When N-substituted o-HfO₂ (Pca2₁, polar) with N on 3.12% of anion sites and compensating vacancies on 1.56% of O sites (biaxially strained (-2%) (001) film, Hf₃₂O₆₁N₂ cell, single-domain reversal with O anions crossing the cation planes, through the Pbcm structure) is calculated with DFT (LDA) (remark: the same calculation in r2SCAN+rVV10 missed its lab check; real films switch at far lower fields), the intrinsic coercive field from max. dE/dP along the path, forward switching is 23.3 MV/cm and the backward intrinsic coercive field (maximum-slope estimate from the switching path) is 22.7 MV/cm.
We ran r²SCAN+rVV10 on polar orthorhombic (Pca21) Hf₀.₅Zr₀.₅O₂ with Mg on 6.25% of the cation sites and compensating vacancies on 3.12% of the O sites ((001) thin film, in-plane biaxial strain +2%, one Hf₁₅Zr₁₅Mg₂O₆₂ quasirandom supercell, homogeneous ferroelectric switching along the Pbcm path in which O²⁻ penetrates the cation planes) (remark: this method missed its lab check; real films switch at far lower fields) and found that its intrinsic coercive field from max. dE/dP along the path, forward switching is 25.0 MV/cm and its backward intrinsic coercive field (maximum-slope estimate from the switching path) is 12.3 MV/cm.